Simulation summary

According to DFT (PBE), SnZnO$_3$ (C2/m, #12) has a length of lattice vector a of 13.04 angstrom, a lattice parameter b of 3.276 angstrom, a lattice parameter c of 6.175 angstrom, a crystal density of 6.026 g/cm3, a mean nearest-neighbour distance of 1.988 angstrom and a lattice angle β of the conventional cell of 104.2 °.
Measurements on TiPbO3 (P4mm) find a = 3.898, c = 4.151 Å (macedonite) and a density of 7.9 g/cm³ (single crystal). At the DFT (PBEsol) level, tetragonal TiPbO$_3$ shows a length of lattice vector a of 3.862 angstrom, a crystal density of 7.927 g/cm3, a mean nearest-neighbour distance of 1.991 angstrom and a maximum first-shell bond length around oxygen of 1.967 angstrom.
According to DFT (PBEsol), CrMo$_2$Zr$_3$N$_6$ (P3m1, #156) (remark: not the ground state) has a length of lattice vector a of 2.969 angstrom, a lattice parameter c of 16.82 angstrom, a crystal density of 7.782 g/cm3 and a mean nearest-neighbour distance of 2.185 angstrom.
At the DFT (PBEsol) level, Mg2GaAl3O8 (Cm) (+2.4% uniaxial strain along [010]) shows a length of lattice vector a of 16.83 angstrom, a lattice parameter b of 3.188 angstrom, a lattice parameter c of 5.319 angstrom, a crystal density of 3.835 g/cm3, a mean nearest-neighbour distance of 1.900 angstrom and a minimum distance from O to its nearest neighbors of 1.764 angstrom.
Experiment gives VCl3 (FeCl3 type, R-3) at ambient pressure a = 6.01 Å (X-ray powder diffraction). Experiment gives VCl3 (R-3) at ambient pressure a density of 2.87 g/cm³ (X-ray density). According to PBE+D3(BJ), VCl$_3$ (R$\bar{3}$, #148) (under 2 GPa) has a length of lattice vector a of 5.821 angstrom, a lattice parameter c of 16.60 angstrom, a crystal density of 3.217 g/cm3, a mean nearest-neighbour distance of 2.352 angstrom, a minimum distance from V to its nearest neighbors of 2.352 angstrom and a maximum first-shell bond length around vanadium of 2.354 angstrom.
Experiment gives unstrained MnS2 (hauerite (pyrite type), Pa-3) a density of 3.463 g/cm³ (natural mineral, specific gravity). At the DFT (PBEsol) level, MnS$_2$ (Pa$\bar{3}$, #205) (uniaxial [111] strain of -1.5%) shows a length of lattice vector a of 5.426 angstrom, a crystal density of 4.951 g/cm3, a mean nearest-neighbour distance of 2.245 angstrom, a minimum distance from Mn to its nearest neighbors of 2.249 angstrom, a maximum first-shell bond length around manganese of 2.272 angstrom and an average transverse strain of 0.447 %.
According to DFT (PBE), ZnPtCa$_2$ (Amm2, #38) (uniaxial [010] strain of -1.6%) has a length of lattice vector a of 4.367 angstrom, a lattice parameter b of 4.160 angstrom, a lattice parameter c of 10.88 angstrom, a crystal density of 5.724 g/cm3, a mean nearest-neighbour distance of 2.823 angstrom and a minimum distance from Zn to its nearest neighbors of 2.587 angstrom.
At the DFT (PBEsol) level, Fe$_2$Mn$_3$LiO$_8$ (R3m, #160) (under 3 GPa) shows a length of lattice vector a of 5.696 angstrom, a lattice parameter c of 13.89 angstrom, a crystal density of 5.252 g/cm3 and a mean nearest-neighbour distance of 1.899 angstrom.
Experimentally, unstrained NiLiO2 (layered, R-3m) has a density of 4.8 g/cm³ (theoretical (crystallographic) density). According to DFT (PBEsol), NiLiO$_2$ (C2/m, #12) (+4.5% equibiaxial strain in (100)) has a length of lattice vector a of 4.922 angstrom, a lattice parameter b of 2.897 angstrom, a lattice parameter c of 5.265 angstrom, a crystal density of 4.679 g/cm3 and an ε$_{zz}$ (z normal to the (100) plane) of -4.201 %.
According to DFT (PBEsol), ordered Ge$_{0.25}$Si$_{0.75}$O$_2$ (Immm, #71) has a length of lattice vector a of 5.490 angstrom, a lattice parameter b of 6.013 angstrom, a lattice parameter c of 6.057 angstrom, a crystal density of 4.731 g/cm3 and a mean nearest-neighbour distance of 1.787 angstrom.
According to DFT (PBEsol), ordered In$_{0.4}$Ga$_{0.6}$As (I$\bar{4}$m2, #119) has a length of lattice vector a of 4.119 angstrom, a lattice parameter c of 29.23 angstrom, a crystal density of 5.447 g/cm3, a mean nearest-neighbour distance of 2.499 angstrom, a minimum distance from Ga to its nearest neighbors of 2.470 angstrom and a maximum first-shell bond length around gallium of 2.478 angstrom.
According to PBE+D3(BJ), ordered W$_{0.5}$Mo$_{0.5}$Se$_2$ (P$\bar{6}$m2, #187) (-1.2% equibiaxial strain in (0001)) has a length of lattice vector a of 3.240 angstrom, a lattice parameter c of 12.82 angstrom, a crystal density of 8.486 g/cm3, a mean nearest-neighbour distance of 2.525 angstrom, a minimum distance from Se to its nearest neighbors of 2.520 angstrom and a maximum first-shell bond length around selenium of 2.529 angstrom.